Formula; Space group; System; Functional; Remark; Result
CdHgTe2; R3m; (11-20) surface, 7.1 Å film; DFT-LDA; -; specific surface energy 0.39 J m⁻²
moissanite-6H (SiC); -; B dopant on a C site (site 3 of 3), site fraction 1/24; PW91; doubtful: it includes the strain energy of another functional's geometry; energy of substitution 2.06 eV
monoclinic MnPt2Ni9; #10; neutral Pt vacancy defect, relative to the pure elements, supercell of 24 atoms; r2SCAN meta-GGA; doubtful: it includes the strain energy of another functional's geometry; E_form 1.95 eV
orthorhombic Ti2NbCN2; #71; -; DFT (PBE); -; DOS within ~0.2 eV of EF 0.364 states/eV per atom